Simulation summary

- As1 Ba1 In1 (P3m1): r²SCAN+SOC electronic band gap at the r2SCAN+SOC level 0.65 eV
- Cl6 Cs1 Mg1 Rh1 (P312): r²SCAN+SOC electronic band gap at the r2SCAN+SOC level 2.25 eV